Simulation summary

## CrCoB (Fmmm), (110) surface, 7.1 Å film
PBEsol+DMFT results
largest lasting moment of a d shell in the paramagnet: 3.362 μB
largest instantaneous moment of a d shell: 3.655 μB

## rutile vanadium dioxide
PBEsol+DMFT results
largest lasting moment of a d shell in the paramagnet: 0.650 μB
largest instantaneous moment of a d shell: 1.573 μB

## Cs$_{2}$TlRuF$_{6}$ (Fm$\bar{3}$m), (1 1 0) face, 9.8 Å thin film
PBEsol+DMFT results
largest lasting moment of a d shell in the paramagnet: 0.971 μB
largest instantaneous moment of a d shell: 1.249 μB
mass enhancement of the quasiparticles: 1.000

## mcbirneyite (copper(II) orthovanadate), Co$_\text{V}$, site fraction 1/4
PBEsol+DMFT results
largest lasting moment of a d shell in the paramagnet: 0.856 μB

## L12 TaRh$_{3}$ (Pm$\bar{3}$m), Sb$_\text{Rh}$, site fraction 1/24
PBEsol+DMFT results
largest lasting moment of a d shell in the paramagnet: 0.077 μB
largest instantaneous moment of a d shell: 1.265 μB

## Mn$_{2}$Fe$_{4}$PdNi$_{5}$ (P2/m)
PBEsol+DMFT results
largest lasting moment of a d shell in the paramagnet: 3.185 μB
largest instantaneous moment of a d shell: 3.438 μB

## RuIr$_{3}$ (P6$_{3}$/mmc), Co$_\text{Ru}$, site fraction 1/6
PBEsol+DMFT results
largest lasting moment of a d shell in the paramagnet: 0.696 μB
largest instantaneous moment of a d shell: 1.629 μB

## CoNi (P$\bar{6}$m2), (11$\bar{2}$0) face, 6.1 Å thin film
PBEsol+DMFT results
largest lasting moment of a d shell in the paramagnet: 1.646 μB
largest instantaneous moment of a d shell: 1.885 μB
mass enhancement of the quasiparticles: 3.476

## RuN2 (Pnnm), C substituting for N, 25% C
PBEsol+DMFT results
largest lasting moment of a d shell in the paramagnet: 0.069 μB
largest instantaneous moment of a d shell: 1.512 μB

## CaTi2Ga4 (I4/mmm), (100) surface, 3.4 Å film
PBEsol+DMFT results
largest lasting moment of a d shell in the paramagnet: 0.325 μB
largest instantaneous moment of a d shell: 1.712 μB
mass enhancement of the quasiparticles: 1.169

## TaVAl6 (P4/mmm)
PBEsol+DMFT results
largest lasting moment of a d shell in the paramagnet: 0.148 μB
largest instantaneous moment of a d shell: 1.835 μB

## La$_{2}$CoCuC (P4/mmm)
PBEsol+DMFT results
largest lasting moment of a d shell in the paramagnet: 0.173 μB
largest instantaneous moment of a d shell: 1.508 μB

## TaV$_{2}$Ge$_{6}$ (C222), (0 0 1) face, 6.6 Å thin film
PBEsol+DMFT results
largest lasting moment of a d shell in the paramagnet: 1.606 μB
largest instantaneous moment of a d shell: 2.450 μB
mass enhancement of the quasiparticles: 2.242

## WMo2O6 (P42/mnm), (100) surface, 9.8 Å film
PBEsol+DMFT results
largest lasting moment of a d shell in the paramagnet: 0.447 μB
largest instantaneous moment of a d shell: 1.713 μB
mass enhancement of the quasiparticles: 1.330

## Ni$_{3}$Cu (P4/mmm), (1 1 0) face, 5.2 Å thin film
PBEsol+DMFT results
largest lasting moment of a d shell in the paramagnet: 0.700 μB
largest instantaneous moment of a d shell: 1.039 μB
mass enhancement of the quasiparticles: 5.075

## Mo$_{2}$CrPtN (P4/mmm)
PBEsol+DMFT results
largest lasting moment of a d shell in the paramagnet: 1.147 μB
largest instantaneous moment of a d shell: 2.353 μB